Al-O bond breaking by H₂O₂(aq), without O-O scission, in Al₂O₃ modeled as an Al(OH)F(H₂O)-OAl(OH)₂(H₂O) cluster, plus 3 explicit H2O, etchant conc. 1 M, route beginning with attachment of the incoming group to the metal
functional: ωB97M-V/C-PCM//B3LYP-D4
remark: this method missed its lab check; the metal has fewer neighbors than in many solids, so may react far more easily than its film; the metal may hold too few waters; ωB97M-V's barriers on metals are below measured ones; forms with a further bridge, which can be much lower, were left out
Gibbs energy of activation at 25 °C taken as the largest increase from the reactants or any preceding minimum: 58.8 kJ mol⁻¹
log10 of the pseudo-first-order Eyring rate constant per bond in s⁻¹ at 25 °C and 1 mol/L etchant: 2.5

the aqueous oxidation of the Si-Si bond of SiF-Si under the dimer of a nine-atom cage cut from Si(100) and capped with H (a cluster model of silicon) by HO2⁻, 3 further explicit waters, etchant at 1 mol/L, multistep oxidation
functional: LC-ωPBE-D3(BJ)/SMD//B3LYP-D4
remark: this method missed its lab check
Gibbs energy of activation at 25 °C taken as the largest increase from the reactants or any preceding minimum: 29.3 kJ mol⁻¹
log10 of the pseudo-first-order Eyring rate constant per bond in s⁻¹ at 25 °C and 1 mol/L etchant: 7.7

the aqueous oxidation of the Si-Si bond of SiH(SiH3)2-SiH3 (a cluster model of silicon) by H2O2 with HF, 3 further explicit waters, etchant at 1 mol/L, its parts already together, multistep oxidation
functional: ωB97M-V/C-PCM//B3LYP-D4
remark: this method missed its lab check
Gibbs energy of activation at 25 °C taken as the largest increase from the reactants or any preceding minimum: 135.1 kJ mol⁻¹
log10 of the per-bond transition state theory rate in s⁻¹ at 25 °C with 1 M preformed etchant complex: -10.9

Ti–N bond scission in Ti(OH)₃-NH₂ (oxidized Ti nitride surface cluster) by aqueous H₂O₂ with retention of the O–O bond, plus 3 explicit H2O, etchant conc. 1 M, route beginning with attachment of the incoming group to the metal
functional: ωB97M-V/C-PCM//B3LYP-D4
remark: this method missed its lab check; the metal has fewer neighbors than in many solids, so may react far more easily than its film; the metal may hold too few waters; ωB97M-V's barriers on metals are below measured ones
Gibbs energy of activation at 25 °C taken as the largest increase from the reactants or any preceding minimum: 60.1 kJ mol⁻¹
log10 of the pseudo-first-order Eyring rate constant per bond in s⁻¹ at 25 °C and 1 mol/L etchant: 2.3